Compound, System, Method, Bond distance between aluminum and the hydroxyl oxygen [Å], d_min(Al–OH2) [Å], Maximum Al–O(water) bond length [Å]
[Al(OH)₂(H₂O)₃]+ in water, "trigonal bipyramidal, S = 0", B3LYP-D4/C-PCM with no outer waters, 1.745, 1.895, 1.976